Simulation summary

compound, space group, theory, Hill shear modulus [GPa], VRH-averaged elastic modulus E [GPa], C11 [GPa], C12 [GPa], C13 [GPa], C33 [GPa]
tetragonal Ba2ZrSnO6, P4/mmm, MACE-MPA-0 (machine-learned potential), 82.25, 206.5, 259.4, 78.09, 80.83, 267.4